First-principles data

With rev-vdW-DF2, we obtain for a neutral niobium vacancy in Nb4Pd5 (I4/mmm, #139) (supercell size: 27 atoms) a density of states within about 0.4 eV of the Fermi level of 0.868 states/eV per atom.
With r2SCAN meta-GGA, we obtain for an indium dopant on a silver site in DyAgCu4 (F-43m, #216) (substituted fraction x = 1/4) (remark: doubtful: the cells may be in different spin or electronic states, so their differences needn't come from the stated change) a density of states within about 0.4 eV of the Fermi level of 0.767 states/eV per atom, a spin polarisation near the Fermi level of -43.81 %, a net spin moment of the cell of 20.25 μB and a largest spin moment on one atom of 4.805 μB.
With HSE06 hybrid DFT, we obtain for Sn2Ge3C (Cm, #8) a density of states within about 0.4 eV of the Fermi level of 0.107 states/eV per atom.
With optB88-vdW, we obtain for HfCrCo (Amm2, #38) a density of states within about 0.4 eV of the Fermi level of 1.143 states/eV per atom.